DFT results

[r2SCAN] (100) Y2ScAu surface (#44), t_film = 10.7 Å: density of states within about 0.2 eV of the Fermi level = 1.099 states/eV per atom
[r2SCAN] FeMoO4 (ferrous molybdate) (#216), neutral Mo_Fe defect, 24 atoms per supercell: density of states within about 0.4 eV of the Fermi level = 0.325 states/eV per atom, spin polarisation near the Fermi level = -91.41 %, net spin moment of the cell = 12 μB, largest spin moment on one atom = 3.444 μB
[LDA] Li2AgTlCl6 (#146), Sn_Tl defect, substitution level 1/4: calculated widest gap near the Fermi level = 2.235 eV, calculated gap between filled and empty levels = 0.000 eV
[vdW-DF3-opt1] BaPd2Sb2, (100) film, about 7 Å thick, with Pt for the outermost Pd: density of states within about 0.2 eV of the Fermi level = 0.646 states/eV per atom
[r2SCAN] (110) WPtNi surface (#107), t_film = 3.8 Å: surface energy = 2.63 J/m2
[r2SCAN] Ba2Ag2Cu2SeS3 (#8): hole mass (harmonic mean over directions) = 0.674 m_e
[HSE06] (110) half-Heusler LuPtSb surface (#216), t_film = 13.7 Å (remark: doubtful: it includes the strain energy of another functional's geometry): surface energy = 1.30 J/m2
[OFR2] Mg2GeSiN4 (Pmn21), (110) surface, 8.4 Å film: ionization energy = 4.47 eV